DFT results

| compound | space group | functional | strontium phonon band centre [cm⁻¹] | aluminum phonon band centre [cm⁻¹] | silicon phonon band centre [cm⁻¹] | nitrogen phonon band centre [cm⁻¹] |
|---|---|---|---|---|---|---|
| SrAlSiN3 | P21 | r2SCAN meta-GGA | 141 | 445 | 524 | 578 |